DFT results

Formula	Space group	Method	Mean distance from Ca to its 20 nearest neighbours [Å]
orthorhombic BaCaV2Ni2Sb4	C222	r2SCAN	3.814